DFT (PBEsol) run on TaNbC2 (P-6m2), (11-20) surface, 3.7 Å film finished: E_vac − EF = 4.04 eV
DFT-LDA run on Au-In-Ga compound Au2InGa2 (P63/mmc), (0001) face, 19.3 Å thick film finished: E_vac − EF = 4.29 eV